First-principles data

crystal & system & theory & remark & result \\
\hline
the reaction Ru(cod)(CO)3* → Ru(CO)3* + cod* on Ru(0001) precovered with 7.5 NH per nm² & 1.59 nm² cell, cod: 1,5-cyclooctadiene & RPBE//rev-vdW-DF2 & the layer has a lower arrangement that the search missed; only an estimate, as no saddle converged & energy of the transition state relative to the gas-phase reactant 1.24 eV; energy of the transition state less that on the clean surface, both relative to the gas 0.36 eV \\
reaction Mo(PhMe)2* → Mo(cyclo[C(CH2)CHCHCHCHCH])(PhMe)* + H* on Mo(110) precovered with 9.1 H per nm² & surface cell area 1.75 nm² & RPBE//rev-vdW-DF2 & any barrier to entering the layer is left out & energy of the transition state relative to the gas-phase reactant 0.77 eV \\
the reaction Rh(C2H4)2(acac)* → Rh(C2H4)2* + acac* on Rh(111) precovered with 5.7 NH per nm² & 1.57 nm² cell, acac: acetylacetonate & optB88-vdW//rev-vdW-DF2 & the same calculation in rev-vdW-DF2 missed its lab check on clean surfaces' barriers; the barrier may be far too high, as the path may not begin at the reactant's lowest pose; any barrier to entering the layer is left out & energy of the transition state relative to the gas-phase reactant -0.25 eV \\